monoclinic HfO2, Sn–N defect pair (Sn_Hf–N_i), charge 0, spin 1/2, about C1 symmetry, nucleus: Hf with 7 O at 2.10 to 2.26 Å and 1 N at 2.25 Å, 2.25 Å from the atom with the most spin
functional: DFT-HSE06
remark: the isotropic part lacks core polarization
smallest-magnitude principal value of the ¹⁷⁷Hf hyperfine tensor: -8.20 MHz
¹⁷⁷Hf HFC principal value Aii (second largest in magnitude): -13.2 MHz
¹⁷⁷Hf principal hyperfine coupling constant (largest in magnitude): -14.1 MHz